DFT results

According to r2SCAN, LiTiO2 (Pmc2_1) has a volume of 9.1 Å³/atom.
At the Meep, on r²SCAN level, Nb2CSb (R3m) shows a polarization extinction ratio (PER) of the wire grid at 193 nm of 23.7 dB and a WGP transmission T (λ = 193 nm) of 35 %.
According to DD-r²SCANH with spin-orbit coupling, (NH4)3CsGe4Br12 (R3) has a calculated band-gap energy of 2.69 eV.
At the r2SCAN level, wurtz-stannite Cu2HgSiSe4 shows a net spin moment of 0.00 Bohr magnetons per atom.
According to r2SCAN, La2W3O12 (C2/c) (temperature: 300) has a 4ph scattering rate Γ_4ph normalised by the total rate for heat-carrying modes at 300 K (BTE with r2SCAN force constants) of 10.0 % and a phonon MFP at 50% of cumulative κ_L at 300 K from the Boltzmann transport equation with r2SCAN of 16.9 nm.
According to r2SCAN, MgCdP4 (F222) has a volume of 22.0 Å³/atom.
At the r²SCAN+rVV10 level, Li2Sr5Ca10Si4S18 (P3m1) shows a crystal density of 2.82 g/cm³, a decomposition energy (negative if stable) of 52 meV atom⁻¹ and an E_coh of 4.87 eV atom⁻¹.
According to r2SCAN, NaCa3Bi2N4 (Pmmm) has a shear modulus of 19 GPa and a modulus of elasticity of 48 GPa.
At the r2SCAN level, LaScO3 (R3c) shows an E_f of -3.81 eV atom⁻¹.
At the r²SCAN+U level, MnFe2TiO6 (R3) shows a bulk modulus K of 195 GPa.
At the r²SCAN+rVV10 level, MgAl2Te4 (Amm2) shows a volume of 32.3 Å³/atom.
According to r2SCAN, Ge3SbO8 (Immm) has an rms group velocity of electrons at the Fermi energy of 5.31 10⁵ m/s, a plasma frequency for light polarized along a of 3.48 eV, a b-axis plasma frequency of 2.33 eV and a ħω_p,c of 3.05 eV.